Calculated properties

ordered Cd0.25Zn0.75S (space group #121) by HSE06 → average volume per atom 21.2 Å3/atom
antiperovskite La3AlN by r²SCAN+rVV10 → average volume per atom 26.2 Å3/atom